compound, space group, functional, remark, result
AgAu4, I4/m, r²SCAN, -, bulk elastic modulus 143 GPa
Ba2ZnPaO6, Fm-3m, r²SCAN, -, NN Zn–O separation 2.08 Å; NN Pa–O separation 2.14 Å; NN Ba–O separation 2.98 Å
CuTcBr6, C2/m, r2SCAN+rVV10, -, m_h* at 13° from [10−1] 1.3 mₑ; m_h* at 13° from [101] 3.0 mₑ
Ba2Au4GeSb3, P-4m2, r2SCAN+rVV10, -, imaginary part of the dielectric constant due to interband transitions at 3 eV 12; imaginary part of the dielectric constant due to interband transitions at 5 eV 7.1
Ta2VMn, P4/mmm, r²SCAN, -, reflectance at 450 nm 54 %; reflectance at 550 nm 56 %; reflectance at 633 nm 54 %; reflectance at 650 nm 54 %
Rh5CuAl4, P4/mmm, r²SCAN, -, "CIELAB lightness L* 76; CIELAB a* 4; CIELAB yellow-blue coordinate b* 1; CIE 1976 a,b chroma 4"
Sr4VMoO8, C2/m, r2SCAN+U, -, convex hull distance ΔE_hull 0.0 meV/atom; D_calc 5.38 g cm⁻³
LaYPdAu, F-43m, r²SCAN, -, density of states at the Fermi energy including spin-orbit interaction 0.74 per eV per atom
ordered K0.5Na1.5AuP, Pm, r²SCAN, -, atomic volume 23.2 Å^3/atom
Sr3LaMg4, P4/mmm, r²SCAN, -, ħω_p 3.01 eV; square root of the mean-square Fermi velocity 3.77 ×10⁵ m/s; ρλ 22.6 ×10⁻¹⁶ Ω m²; minimum plasma energy ħω_p 2.19 eV; maximum plasma frequency 3.35 eV; ρλ product along the best axis 19.0 ×10⁻¹⁶ Ω m²
Y4RhAl3, Pmm2, r²SCAN, -, Bader volume averaged over Y sites 18.3 Å^3; Bader volume averaged over Rh sites 33.4 Å^3; Bader volume averaged over Al sites 28.5 Å^3
Rh2AuZn3, Cmmm, r²SCAN, -, N(E_F) 0.17 per eV per atom
Cs3RbMg2Cl8, P-3m1, r2SCAN+rVV10, -, NN Mg–Cl separation 2.28 Å; NN Rb–Cl separation 3.05 Å; NN Cs–Cl separation 3.27 Å
C4H4BrN2NaO3, C2/c, r2SCAN+rVV10, -, m_e* 14.00 mₑ
PdPtSe4, C2/m, r2SCAN+rVV10, -, bulk elastic modulus 57 GPa
La6Ge3S14, P3, HSE06, -, theoretical direct band gap 2.20 eV; theoretical fundamental gap including spin–orbit effects 1.92 eV
SnNbTe2, P-6m2, r2SCAN+rVV10, -, Sn 5s projected DOS at the Fermi level (states/eV per Sn atom) 0.094; Sn 5p projected DOS at the Fermi level (states/eV per Sn atom) 0.43; Nb 4d projected DOS at the Fermi level (states/eV per Nb atom) 1.30; Te 5s projected DOS at the Fermi level (states/eV per Te atom) 0.009; Te 5p projected DOS at the Fermi level (states/eV per Te atom) 0.19
Co2NbGa, Fm-3m, r²SCAN, -, imaginary part of the dielectric constant due to interband transitions at 3 eV 34; imaginary part of the dielectric constant due to interband transitions at 5 eV 10
Na2TiCl6, R-3, r2SCAN+rVV10, -, NN Ti–Cl separation 2.35 Å; NN Na–Cl separation 2.75 Å
Rb3PuF6, C2, r²SCAN, -, atomic volume 21.9 Å^3/atom
Cs2NpBr5Cl, I4mm, r2SCAN+rVV10, -, magnetization M 0.00 Bohr magnetons per atom
V3MnIr4, Cmmm, r²SCAN, -, bulk elastic modulus 255 GPa
Pt3Bi4, C2/m, r²SCAN, -, NN Pt–Bi separation 2.76 Å
TlBCl4, P-42_1c, r2SCAN+rVV10, -, valence-band separation E_v1 − E_v2 0.00 eV
Sc3CoPt, P-1, r²SCAN, -, NN Sc–Co separation 2.58 Å; NN Sc–Pt separation 2.68 Å
LaCu4Ga6, P-6m2, r²SCAN, -, V_zz at the La nucleus -6.18 ×10²¹ V/m²; η_Q(La) 0.00; La NQCC (absolute value) 30.8 MHz; highest pure quadrupole resonance frequency of lanthanum 6.59 MHz
Fr2UBr6, Fm-3m, r2SCAN+U shifted to the HSE06 gap, -, direct-transition absorption onset at α = 10 × 10⁴ cm⁻¹ 5.22 eV; direct absorption coefficient at 589 nm 0.00 per μm; photovoltaic efficiency limit of a 0.5 μm film from direct optical transitions 0.8 %
Nb4Mo11B20, Immm, r²SCAN, -, atomic volume 9.8 Å^3/atom
Sc2Te, Immm, r²SCAN, "metallic, and in good metals electrons carry most of the heat", bulk-to-shear modulus ratio 2.17; longitudinal sound velocity 4.70 km s⁻¹; transverse sound velocity 2.51 km s⁻¹; average acoustic velocity 2.81 km s⁻¹; Debye characteristic temperature 289 K; minimum phonon thermal conductivity 0.65 W/mK
TiCoZn2, P2_1/m, r²SCAN, -, formation energy -0.20 eV atom⁻¹
HfNi5Pt6, Cmmm, r²SCAN, -, Hf 5d projected DOS at the Fermi level (states/eV per Hf atom) 0.22; Ni 3d projected DOS at the Fermi level (states/eV per Ni atom) 1.24; Pt 5d projected DOS at the Fermi level (states/eV per Pt atom) 0.48
EuMn2As2, P-3m1, r²SCAN, -, bulk-to-shear modulus ratio 1.38; longitudinal sound velocity 4.25 km s⁻¹; transverse sound velocity 2.58 km s⁻¹; average acoustic velocity 2.85 km s⁻¹; Debye characteristic temperature 302 K; minimum phonon thermal conductivity 0.66 W/mK